Calculated properties

Ca2FeH6Pd [Fm-3m, no. 225] by DFT (r2SCAN) -> energy of formation -0.49 eV/atom